intermetallic Y<sub>3</sub>CuGa<sub>2</sub>Al<sub>3</sub> (10-10) surface (space group P-62m, No. 189), film 17.9 angstroms in thickness by r2SCAN+rVV10 -> surface energy γ 1.52 J/m²
TiNbMoAl2 (space group P-1) by PET-OMAD-S (machine-learned potential) -> mean atomic volume 15.8 Å³/atom